First-principles data

Formula	Case	Method	Remark	Result
hydroxylated α-cristobalite SiO2(101) (single silanols, 4.9 OH/nm²)	C atom (in a molecule with no bond to the surface; bonded to 3 H and Hf; one of 2 alike) of intact adsorbed HfCp2Me2, coverage 0.61 per nm²	HSE06 ΔSCF on r2SCAN+rVV10 geometries	not checked against measurements	core-level C 1s binding-energy shift (relative to C bonded to 3 H and Hf in gaseous HfCp2Me2) -0.27 eV
clean m-HfO2(001)	C atom (bonded to 2 H, C and Ga, and to Hf of the surface) of intact adsorbed GaEt3, coverage 0.95 per nm²	HSE06 ΔSCF on r2SCAN+rVV10 geometries	not checked against measurements; the surface is metastable, as it has a lower form	C 1s XPS binding-energy shift relative to C bonded to 2 H, C and Ga in gas-phase TEG -0.17 eV
bare (0001) β-Si3N4	C atom (bonded to 3 H and C; 1.9 Å above the adsorbate-free surface's top heavy atom; one of 2 alike) of intact adsorbed SiH3(NiPr2), coverage 0.67 per nm²	HSE06 ΔSCF on r2SCAN+rVV10 geometries	not checked against measurements; the surface is metastable, as it has a lower form; at best metastable, as a reacted form is lower	ΔBE(C 1s) vs. C bonded to 3 H and C in SiH3(NiPr2)(g) 0.70 eV
Si(100)-(2×1) slab with one OH at the same end of every dimer in a row and one H at the opposite end	C atom (in C12H33HfN4; bonded to 3 H and N; one of 4 alike) of reacted Hf(NEtMe)4 (turned into C12H33HfN4 (with H from the slab, on O)), coverage 0.42 per nm²	r2SCAN ΔSCF on r2SCAN+rVV10 geometries	not checked against measurements; the surface is metastable, as it has a lower form; other products may be lower	carbon 1s core-electron binding-energy shift relative to C bonded to 3 H and N in gaseous Hf(NEtMe)4, averaged over 4 such atoms -1.31 eV; C 1s ΔEi, initial-state part, relative to C bonded to 3 H and N in gaseous Hf(NEtMe)4, averaged over 4 such atoms 0.10 eV; ΔBE_final(C 1s) vs. gas-phase TEMAHf, C with 3 H and N neighbours, mean over 4 such atoms -1.41 eV
heterostructure of SiO2 on 4H-SiC with (11-20) substrate orientation	C atom (bonded to 1 H at 1.09 Å and 3 Si at 1.86 Å; bonded to the added H; 2.2 Å into the 4H-SiC from the interface) at a Si vacancy with added 2 H (charge -2; 2.2 Å into the 4H-SiC from the interface) in a stack	r2SCAN ΔSCF on HSE06 geometries	atoms' shifts narrowly missed their lab check; one small model of the interface	C 1s binding energy shift with respect to the average in the interior of defect-free 4H-SiC -1.11 eV
Ru(0001), with a full layer of H in fcc hollows	C atom (in a molecule with no bond to the surface; bonded to N and 2 C; C-N 1.38 Å, C-C 1.40 to 1.41 Å) of intact adsorbed benzotriazole, coverage 0.99 per nm²	RPBE ΔSCF on r2SCAN+rVV10 geometries	not checked against measurements; a charge-transfer final state, so the main line may lie higher	core-level C 1s binding-energy shift (relative to C bonded to N and 2 C in gaseous benzotriazole, 1.38, 1.40 and 1.41 Å from its heavy neighbours, after adding the adsorbate-free surface's work function) -1.22 eV